First-principles data

When rhombohedral La₂NiCdO₆ (space group R3̄, #148) (50% unlike-species pairs, R3̄ ordering) is calculated with PET-MAD-S 1.6+D3(BJ) (machine-learned potential), the cell volume per atom is 12.7 Å³ per atom.

When wurtzite BP (space group P63mc) (+6.75% shear strain between [1-100] and [11-20]) is calculated with GGA-PBEsol, the strain energy is 28.73 meV atom⁻¹ and the shearing stress (τ) is 11.79 GPa.

When monoclinic Lu₂Ge₂Te₇ (space group C2/m, #12) is calculated with PET-OMAD-S (machine-learned potential), the min. optical phonon freq. at Γ (imag. as negative) is -86.81 cm^-1.

When orthorhombic C₆H₁₁AuCl₂S₃ (space group P2₁2₁2₁, #19) is calculated with rVV10, the average electron effective mass is 1.71 mₑ.

We ran PBEsol+SOC on HfZrSiGe (space group P21/m) and found that its DOS near EF (about ±0.2 eV) is 0.295 states/eV per atom.

We ran PBEsol+DMFT on rhombohedral VS₂H (space group R3m, #160) and found that its largest persistent d-electron local moment in the paramagnet is 0.076 μB and its largest instantaneous d-shell magnetic moment is 1.726 μB.

When orthorhombic Nb₂SnVS₈ (space group Pmm2, #25) is calculated with DFT-LDA, the DOS near EF (about ±0.4 eV) is 0.588 states/eV per atom and the maximum spin magnetic moment on a single atom is 0.682 μB.

We ran LAK on trigonal In₅GaP₅As (space group P3m1, #156) and found that its cell volume per atom is 26.3 Å³ per atom.